First-principles data

Within PBEsol, the band of the Si-O stretch of OH bonded to Si (the higher in wavenumber of 2 such; one mode per cell) at the reacting site before the step Hf-O-H* + SiMe3(NMe2) → Hf-O-SiMe3* + HNMe2 (earlier: HfCl4 binds at O-H and loses Cl as HCl, then H2O replaces the grafted group's Cl with OH, releasing HCl (three times)) on α-cristobalite SiO2(101) with 4.9 single silanols per nm² (1.6 nm² cell) (remark: such values missed their lab check in r2SCAN+rVV10) is found to have a harmonic normal-mode frequency of 944 cm^-1.